B1 magnesium oxide, Al–vacancy defect pair (Al_Mg–V_Mg), charge 0, spin 1/2, about Cs symmetry, nucleus: Mg with 6 O at 2.00 to 2.22 Å, 2.22 Å from the atom with the most spin; PBEsol on HSE06 geometries (remark: HSE06, which gave the structure, may spread the hole too far; its structure isn't quite that of the measured centre); ²⁵Mg nuclear quadrupole coupling constant 2.17 MHz; N↑ − N↓ in the atom's Voronoi cell 0.006 electrons